Simulation summary

Calculations on MgCaSbI [R-3m] with HSE06+D3 yield a mean atomic volume of 33.6 Å3/atom. With PBEsol, we obtain for a (101) surface slab of Sn<sub>2</sub>Rh (thickness of about 11 Å, with substitution of the outermost Sn by Ge) an E<sub>vac</sub> − E<sub>F</sub> of 4.54 eV. Calculations on a (10-11) surface slab of Sn<sub>4</sub>Ir<sub>3</sub> (with a thickness of about 7 Å) with r²SCAN yield a theoretical E<sub>gap</sub> of 0.00 eV. Calculations on the (110) surface of BaTiS4 [C2/c] (12.7 Å film) with PBEsol yield a theoretical smallest valence-to-conduction band gap at the same k-point of 1.311 eV. With r²SCAN, we obtain for Pt incorporated on the Li sublattice (Pt<sub>Li</sub>) in ferroelectric NbLiO<sub>3</sub> [R3c] (1 in every 14 substituted) a substitution energy of 7.21 eV. With r²SCAN, we obtain for a (110) surface slab of Rh<sub>4</sub>RuHf<sub>5</sub> (thickness of about 9 Å, with substitution of the outermost Rh by Ni) a DOS within ~0.2 eV of E<sub>F</sub> of 0.849 states/eV per atom. Calculations on SnPd<sub>3</sub>Mg<sub>2</sub> [P-3m1] with AM05 (remark: doubtful: it includes the strain energy of another functional's geometry) yield a formation enthalpy of -0.69 eV atom⁻¹. With r²SCAN, we obtain for Ni incorporated on the S sublattice (Ni<sub>S</sub>) (site 2 of 3) in V<sub>5</sub>S<sub>8</sub> [C2/m] (1 in every 16 substituted) (remark: doubtful) a DOS within ~0.4 eV of E<sub>F</sub> of 0.483 states/eV per atom, an electron spin polarization in an energy window around E<sub>F</sub> of 57.81 %, a net μ<sub>spin</sub> per cell of 12.75 μ_B and a maximum local spin moment of 1.877 μ_B. With r²SCAN, we obtain for a neutral Zr self-interstitial (Zr<sub>i</sub>) in Ti<sub>4</sub>Zr<sub>3</sub>As<sub>4</sub> [Immm] (33-site supercell, all Δμ = 0 relative to the elemental phases) a defect formation energy of 2.82 eV. With WC, we obtain for AuNaI<sub>3</sub>(010) surface [C2/m] (t<sub>film</sub> = 8.1 Å) an ionization potential of 6.27 eV. Calculations on Al<sub>2</sub>Zn<sub>3</sub>Te<sub>6</sub> [R3] with LDA (remark: doubtful: it includes the strain energy of another functional's geometry) yield a formation enthalpy of -0.31 eV atom⁻¹. With PET-MAD-S 1.6 (machine-learned potential), we obtain for W<sub>3</sub>PN<sub>2</sub> [R32] an elastic Debye temperature θ<sub>D</sub> of 352.5 K. With LDA, we obtain for a neutral Sr self-interstitial (Sr<sub>i</sub>) in Pd<sub>8</sub>PtSr<sub>3</sub> [C2/m] (36-site supercell, all Δμ = 0 relative to the elemental phases) (remark: doubtful: it includes the strain energy of another functional's geometry) a defect formation energy of 0.61 eV. Calculations on a neutral Ca vacancy in CaIn2Bi [P4/mmm] (32-atom cell) with r²SCAN (remark: doubtful) yield a DOS within ~0.4 eV of E<sub>F</sub> of 0.440 states/eV per atom. Calculations on Pd<sub>15</sub>NbHf<sub>2</sub>Si<sub>3</sub> [Cmmm] with PET-OMAD-S (machine-learned potential) yield an energy of mixing ΔE<sub>mix</sub> (reference states: NbPd<sub>5</sub>Si and HfPd<sub>5</sub>Si, both in space group P4/mmm) of -2.962 meV/atom. With r²SCAN, we obtain for Ca5In2 [C2/c] a DOS within ~0.4 eV of E<sub>F</sub> of 0.569 states/eV per atom.